Calculated properties

GaAl2As3 [P3m1, No. 156] | PET-MAD-S 1.6 (machine-learned potential) (remark: without LO-TO splitting) | highest zone-center phonon: 378 cm-1
tin monoxide [Pmn21, No. 31], -1.2% equibiaxial strain in (010) | rVV10 | lowest optical phonon at the zone centre (negative if imaginary): 94.13 cm⁻¹
Mn3Ir [P63/mmc, No. 194], under uniaxial strain of -2.25% in the [1-100] direction, other dimensions fixed | optB88-vdW | density of states within about 0.2 eV of the Fermi level: 1.082 states/eV per atom
KLiTe [P4/nmm, No. 129], -2% equibiaxial strain in (001) | GGA-PBEsol | lowest optical phonon at the zone centre (negative if imaginary): 66.84 cm⁻¹